{"compound": "As2P2S4", "space_group": "P21/c, no. 14", "method": "r2SCAN with independent particles and HSE06's gap", "abs. coeff. (589 nm) [per μm]": 0.00}